Computed values

Task: estimate the r2SCAN+rVV10 result for the reaction Cu(dmap)2 → C10H23CuN2O2* + H* (by C-H scission; Cu(dmap)2 = bis(1-dimethylamino-2-propoxo)copper) on clean Cu(111) (surface cell area 1.48 nm²).
Answer: atoms-in-molecules (AIM) charge of the reacting Cu atom at the transition state 0.06 e, atoms-in-molecules (AIM) charge of the reacting C atom at the transition state 0.79 e and atoms-in-molecules (AIM) charge of the reacting H atom at the transition state -0.23 e